Calculated properties

- Bi4Y4GdLa3 (C2/m, No. 12): HSE06 hybrid DFT D(E) averaged from about 0.4 eV below to about 0.4 eV above EF 0.599 states/eV per atom, spin polarization ratio near the Fermi energy 0.19 %, maximum local spin moment 7.676 Bohr magnetons, alloy formation enthalpy from the I4/mmm parent compounds LaYBi and GdYBi 3.449 meV per atom
- PdNbSi (P-62m, No. 189): MACE-MPA-0 (machine-learned potential) (remark: without LO-TO splitting) highest phonon wavenumber at q = 0 (without LO–TO splitting) 337 cm-1